Calculated properties

When gaseous Au(OH)⁺ (doublet, cation of: hydroxogold) is calculated with ωB97X-D3(BJ), the R_Au–O is 2.026 Å.